At the r2SCAN meta-GGA level, a free-standing 3.01 nm thick (0001) film of Ti (titanium) (space group P6_3/mmc) (13 atomic layers, 300 K, current along [11-20]) (remark: not checked against measurements; magnetic here, unlike the bulk, perhaps spuriously; functionals differ widely on its moments) shows a width-normalized ballistic conductance at ΔEF = -0.2 eV of 19.9 G₀/nm, a width-normalized ballistic conductance at ΔEF = -0.1 eV of 20.6 G₀/nm, a width-normalized ballistic conductance at ΔEF = +0.1 eV of 26.4 G₀/nm and a width-normalized ballistic conductance at ΔEF = +0.2 eV of 34.1 G₀/nm. According to PBEsol + non-self-consistent spin-orbit coupling on rescaled r2SCAN geometries, a free-standing 0.98 nm thick (0001) film of Ta2N (tantalum heminitride) (space group P-3m1) (6 atomic layers, both faces Ta-terminated and cut 1.26 Å above the next N layer, 300 K, current along [11-20]) (remark: not checked against measurements) has a width-normalized ballistic conductance at ΔEF = -0.2 eV of 10.8 G₀/nm, a width-normalized ballistic conductance at ΔEF = -0.1 eV of 9.25 G₀/nm, a width-normalized ballistic conductance at ΔEF = +0.1 eV of 8.07 G₀/nm and a width-normalized ballistic conductance at ΔEF = +0.2 eV of 8.15 G₀/nm. At the PBEsol + non-self-consistent spin-orbit coupling on rescaled r2SCAN geometries level, a free-standing 0.48 nm thick (10-10) film of Re (rhenium) (space group P6_3/mmc) (4 atomic layers, both faces Re-terminated and cut 0.80 Å above the next layer, 300 K, current along [0001]) (remark: not checked against measurements) shows a width-normalised Sharvin conductance GSh/W of 4.98 G₀/nm, a ballistic conductance per unit cross-sectional area of 0.810 ×10¹⁵ S/m², a bulk-normalized ballistic conductance per area of 0.814 and a conductivity normalised by its bulk value at the same constant τ of 0.633. According to r2SCAN meta-GGA, a free-standing 1.09 nm thick (111) film of ScAl2 (space group Fd-3m) (9 atomic layers, both faces Al-terminated and cut 1.64 Å above the next Sc layer, 300 K, current along [10-1]) (remark: not checked against measurements) has a width-normalized ballistic conductance at ΔEF = -0.2 eV of 8.12 G₀/nm, a width-normalized ballistic conductance at ΔEF = -0.1 eV of 7.53 G₀/nm, a width-normalized ballistic conductance at ΔEF = +0.1 eV of 6.68 G₀/nm and a width-normalized ballistic conductance at ΔEF = +0.2 eV of 5.18 G₀/nm. At the RPBE on rescaled r2SCAN geometries level, a free-standing 0.8 nm thick (100) film of CuAl2 (space group I4/mcm) (8 atomic layers, both faces Al-terminated and cut 1.09 Å above the next Al layer, with 3.5 N atoms/nm² adsorbed in an ordered layer on the top face, 300 K, current along [001]) (remark: not checked against measurements; partly reconstructed from the ideal cut) shows a width-normalised Sharvin conductance GSh/W of 5.20 G₀/nm, a ballistic conductance per unit cross-sectional area of 0.494 ×10¹⁵ S/m², a bulk-normalized ballistic conductance per area of 0.437, a conductivity normalised by its bulk value at the same constant τ of 0.225 and a ballistic conductance ratio G/G_clean (same crystallographic direction) of 0.622. At the r2SCAN meta-GGA level, a free-standing 0.87 nm thick (111) film of TiSi2 (titanium disilicide) (space group Fddd) (with a the shortest axis and c the longest, 14 atomic layers, both faces Si-terminated and cut 0.28 Å above the next Si layer, with 4.4 Cl atoms/nm² adsorbed in an ordered layer on the top face, 300 K, current along [1-10]) (remark: not checked against measurements) shows a width-normalised Sharvin conductance GSh/W of 4.30 G₀/nm, a ballistic conductance per unit cross-sectional area of 0.384 ×10¹⁵ S/m², a bulk-normalized ballistic conductance per area of 0.617 and a conductivity normalised by its bulk value at the same constant τ of 0.326. At the RPBE on rescaled r2SCAN geometries level, a free-standing 1.14 nm thick (110) film of WSi2 (tungsten silicide) (space group I4/mmm) (5 atomic layers, with 5.6 N atoms/nm² adsorbed in an ordered layer on the top face, 300 K, current along [1-10]) (remark: not checked against measurements) shows a width-normalized ballistic conductance at ΔEF = -0.2 eV of 6.26 G₀/nm, a width-normalized ballistic conductance at ΔEF = -0.1 eV of 5.88 G₀/nm, a width-normalized ballistic conductance at ΔEF = +0.1 eV of 6.29 G₀/nm and a width-normalized ballistic conductance at ΔEF = +0.2 eV of 5.37 G₀/nm. According to r2SCAN meta-GGA, a free-standing 1.14 nm thick (110) film of Cu (copper) (space group Fm-3m) (9 atomic layers, with 5.5 O atoms/nm² adsorbed in an ordered layer on the top face, 300 K, current along [1-10]) (remark: not checked against measurements) has a width-normalised Sharvin conductance GSh/W of 9.68 G₀/nm, a ballistic conductance per unit cross-sectional area of 0.659 ×10¹⁵ S/m², a bulk-normalized ballistic conductance per area of 0.561, a conductivity normalised by its bulk value at the same constant τ of 0.387 and a ballistic conductance ratio G/G_clean (same crystallographic direction) of 0.563. At the RPBE on rescaled r2SCAN geometries level, a free-standing 1.06 nm thick (100) film of TiN (titanium(III) nitride) (space group Fm-3m) (5 atomic layers, with 5.6 Cl atoms/nm² adsorbed in an ordered layer on the top face, 300 K, current along [001]) (remark: not checked against measurements) shows a width-normalised Sharvin conductance GSh/W of 13.7 G₀/nm, a ballistic conductance per unit cross-sectional area of 0.993 ×10¹⁵ S/m², a bulk-normalized ballistic conductance per area of 0.904, a conductivity normalised by its bulk value at the same constant τ of 0.785 and a ballistic conductance ratio G/G_clean (same crystallographic direction) of 0.856. According to RPBE on rescaled r2SCAN geometries, a free-standing 0.78 nm thick (111) film of AlOs (space group Pm-3m) (9 atomic layers, both faces Al-terminated, 300 K, current along [1-21]) (remark: not checked against measurements) has a width-normalized ballistic conductance at ΔEF = -0.2 eV of 8.44 G₀/nm, a width-normalized ballistic conductance at ΔEF = -0.1 eV of 6.87 G₀/nm, a width-normalized ballistic conductance at ΔEF = +0.1 eV of 7.75 G₀/nm and a width-normalized ballistic conductance at ΔEF = +0.2 eV of 7.26 G₀/nm. At the PBEsol + non-self-consistent spin-orbit coupling on rescaled r2SCAN geometries level, a free-standing 0.69 nm thick (010) film of PdSi (palladium monosilicide) (space group Pnma) (4 atomic layers, 300 K, current along [001]) (remark: not checked against measurements) shows a width-normalized ballistic conductance at ΔEF = -0.2 eV of 2.90 G₀/nm, a width-normalized ballistic conductance at ΔEF = -0.1 eV of 3.40 G₀/nm, a width-normalized ballistic conductance at ΔEF = +0.1 eV of 3.29 G₀/nm and a width-normalized ballistic conductance at ΔEF = +0.2 eV of 3.50 G₀/nm. At the r2SCAN meta-GGA level, a free-standing 0.67 nm thick (100) film of NbP (niobium monophosphide) (space group I4_1md) (4 atomic layers, with 2.6 H atoms/nm² adsorbed in an ordered layer on the top face, 300 K, current along [001]) (remark: not checked against measurements) shows a width-normalized ballistic conductance at ΔEF = -0.2 eV of 1.07 G₀/nm, a width-normalized ballistic conductance at ΔEF = -0.1 eV of 1.93 G₀/nm, a width-normalized ballistic conductance at ΔEF = +0.1 eV of 2.66 G₀/nm and a width-normalized ballistic conductance at ΔEF = +0.2 eV of 1.92 G₀/nm.